Compound & Symmetry & System & Theory & Mean NN distance [Å] & Separation of the film's two opposite outermost atomic planes [Å] & min. internuclear distance [Å] \\
\hline
tetragonal Nb$_2$Sn & No. 139 & (001) facet, 18.1 Å thick film & r²SCAN & 2.867 & 16.23 & 2.805 \\